Simulation summary

Within r²SCAN, against HSE06's band edges, interstitial N in Sc2Se3 (space group Fddd) is found to have an energy of the defect's acceptor level (E_VBM = 0) of 0.20 eV and an ionisation energy of the defect's deepest level with respect to the closer band edge of 0.20 eV.